First-principles data

ScInN2 in P4/mmm, (110) surface, 11.5 Å film by DFT-PBE → average nearest-neighbor distance 2.251 Å, slab thickness d between the centres of the outermost atoms 9.307 Å, minimum atomic pair distance r_min 2.166 Å
AuTl2 in I4/mcm, (101) facet, 6.8 Å film by DFT-PBE → average nearest-neighbor distance 2.902 Å, slab thickness d between the centres of the outermost atoms 5.399 Å, minimum atomic pair distance r_min 2.836 Å
In5P2AsSb2 in Cm, (010) facet, 6.5 Å film by DFT-r2SCAN → average nearest-neighbor distance 2.617 Å, slab thickness d between the centres of the outermost atoms 5.132 Å, minimum atomic pair distance r_min 2.524 Å
wurtzite CdSe in P63mc, (11-20) surface, 6.5 Å film by DFT-PBEsol → average nearest-neighbor distance 2.581 Å, slab thickness d between the centres of the outermost atoms 4.616 Å, minimum atomic pair distance r_min 2.557 Å